Ca substituting for La in La4AgGa (P4/mcc) (1 in 16) was studied in DFT-r2SCAN, where its substitution energy E_sub equals 0.09 eV. The Sb_Mg defect (site 3 of 3) in monoclinic ordered Mg0.375Cd0.25Zn0.375S (Pm, #6) (1 in 6) was studied in DFT-r2SCAN, where its substitution energy E_sub equals 4.97 eV.